Simulation summary

Calculations on PtAgCuAl (space group Pmmm) (+0.8% biaxial strain in the (001) plane) with SCAN yield a D(E) averaged from about 0.2 eV below to about 0.2 eV above E_F of 0.338 states/eV per atom and an average Fermi velocity of 7.730 10⁵ m/s.
With HSE06+D3, we obtain for As2Br2SeTe (space group Pm) a theoretical E_g^dir of 1.363 eV.
Calculations on PS2Y3 (space group C2/c) with optB88-vdW (remark: doubtful: it includes the strain energy of another functional's geometry) yield an E − E(Immm ordering) of 0.054 meV/atom.
With HSE06 hybrid DFT, we obtain for CuPtSr2 (space group P63/mmc) (biaxially strained by +1.5% in the (0001) plane) a theoretical energy gap of 0.00 eV.
With PBEsol+D3(BJ), we obtain for KLiTlAs (space group R3m) (remark: without LO-TO splitting) a highest-frequency Γ mode without LO–TO splitting of 436 cm-1.
Calculations on Al2Mg2Zn (space group P2/m) with HSE06 hybrid DFT (remark: doubtful) yield a D(E) averaged from about 0.2 eV below to about 0.2 eV above E_F of 0.299 states/eV per atom.
With DFT (PBEsol), we obtain for BaN2Zr (space group R-3m) (biaxially strained by -1.6% in the (10-10) plane) an atomic volume of 15.2 Å3/atom.
With SevenNet-l3i5 (machine-learned potential), we obtain for Mn5Pt (space group Pmmm) (remark: without LO-TO splitting) a highest-frequency Γ mode without LO–TO splitting of 363 cm-1.